Computed values

Formula	Functional	Remark	Result	experiment
Ta/Ge(110) interface	r²SCAN with HSE06 band edges	-	electron injection barrier 0.694 eV; hole injection barrier -0.0417 eV	Ta on Ge: Schottky barrier for electrons 0.552 eV (n-type, sputtered, no nitrogen)
Co(0001)/Y₂SiO₅(001) (X2 oxyorthosilicate type) interface	r²SCAN+rVV10 with HSE06 band edges	-	electron injection barrier 2.90 eV	-
P42/mnm RuO2(100) on R3c BiAlO3(11-20)	r²SCAN+rVV10 with HSE06 band edges	this method failed a lab check: a barrier's change between two metals on one substrate	electron injection barrier 1.53 eV; hole injection barrier 2.15 eV	-
PtIn₂(111) [Fm3̄m] deposited on GaSe(0001) [P6̄m2]	r²SCAN+rVV10 with HSE06 band edges	this method failed a lab check: a barrier's change between two metals on one substrate	electron injection barrier 0.402 eV; hole injection barrier 1.38 eV	-
Ta₂C(011̄1) [P3̄m1] deposited on SrS(100) [Fm3̄m]	r²SCAN+rVV10 with HSE06 band edges	this method failed a lab check: a barrier's change between two metals on one substrate	electron injection barrier 0.181 eV; hole injection barrier 3.24 eV	-
EuSi₂/Si(110) interface	r²SCAN with HSE06 band edges	-	electron injection barrier 0.590 eV; hole injection barrier 0.529 eV	-
P63/mmc Zr(0001) on P63/m Si3N4(10-10)	r²SCAN+rVV10 with HSE06 band edges	this method failed a lab check: a barrier's change between two metals on one substrate	electron injection barrier 3.07 eV; hole injection barrier 2.72 eV	-
Sc₂C(0001) [P3̄m1] deposited on GaN(112̄0) [P6₃mc], coincidence cell 2	r²SCAN+rVV10 with HSE06 band edges	this method failed a lab check: a barrier's change between two metals on one substrate	electron injection barrier 1.22 eV; hole injection barrier 1.98 eV	-
Pm-3m Ti3AlC(110) on R-3c Al2O3(0001)	r²SCAN+rVV10 with HSE06 band edges	this method failed a lab check: a barrier's change between two metals on one substrate	electron injection barrier 3.00 eV; hole injection barrier 5.20 eV	-
monolayer Sb₂Te₃/TiC(100) interface	r²SCAN+rVV10 with HSE06 band edges	this method failed a lab check: a barrier's change between two contacts, against spectra	electron injection barrier 0.0486 eV; hole injection barrier 0.685 eV	-
CoSi₂/Cd₂SeTe(001) interface	r²SCAN with HSE06 band edges	this method failed a lab check: a barrier's change between two contacts on one III–V crystal; this method failed a lab check: a barrier's change between two nitrides or other such compounds on Si or Ge	electron injection barrier 0.542 eV; hole injection barrier 0.555 eV	-
Ti₃Se₄(101̄0) [P6₃/m] deposited on AlN(112̄0) [P6₃mc]	r²SCAN+rVV10 with HSE06 band edges	this method failed a lab check: a barrier's change between two metals on one substrate	electron injection barrier 2.53 eV; hole injection barrier 3.11 eV	-